Computed values

At the r2SCAN+U level, TiSiO4 (space group I41/a) shows an atomic volume of 8.9 Å3/atom.

At the r²SCAN level, fergusonite LuNbO4 (space group C2/c) shows an atomic volume of 11.9 Å3/atom.

According to r²SCAN, CuGa₄Mg₂ (space group No. 123) has an atomic volume of 17.1 Å3/atom.

At the r2SCAN+rVV10 level, Sn2AsTe (space group R-3m) shows an atomic volume of 27.1 Å3/atom.